According to PBEsol, FeThH₃ (Cmcm) has a ρ of 9.65 g/cc and a N(E_F) of 0.23 per eV per atom.
According to PBE, CsCl-type IrHf has a ρ of 17.34 g/cc, an E_compound − E_competing phases of 96 meV/atom, a cohesive energy per atom of 7.72 eV per atom and a N(E_F) of 0.89 per eV per atom.
According to r2SCAN+rVV10, Pt₃K₂Si₂S₈ (C2/m) has a ρ of 4.45 g/cc, an E_compound − E_competing phases of 108 meV/atom and a cohesive energy per atom of 4.43 eV per atom.
According to r2SCAN+D4, C4O2S4 (P21/c) has a ρ of 1.95 g/cc and an E_compound − E_competing phases of 274 meV/atom.
According to r2SCAN+rVV10, KSbS₂ (R-3m) has a ρ of 3.64 g/cc and a cohesive energy per atom of 3.27 eV per atom. Experiment gives KSbS2 (C2/c) a density of 3.19 g/cm³ (direct density measurement).
According to r²SCAN, ScLaGe (I4/mmm) has a ρ of 5.45 g/cc and a N(E_F) of 0.51 per eV per atom.
According to r²SCAN, B9O (C2/m) has a ρ of 2.57 g/cc, an E_compound − E_competing phases of 14 meV/atom and a cohesive energy per atom of 6.34 eV per atom.
At the r²SCAN level, hexagonal Pm₂O₃ shows a ρ of 7.48 g/cc and an E_compound − E_competing phases of 12 meV/atom. In experiments on it, the density is 7.49 g/cm³ (A-form (hexagonal)).